Computed values

Compound  Symmetry  Case  Method  Calculated max. energy gap near EF [eV]  Calculated ε(lowest unoccupied) − ε(highest occupied) [eV]
CsRbTe  F-43m, No. 216  neutral Cs vacancy (V(Cs)), 24-atom supercell  r2SCAN+D3(BJ)-ATM  2.297  0.000